Calculated properties

* Sn3ZrS7Se in Pm: HSE06+D3 V/N 23.8 A^3/atom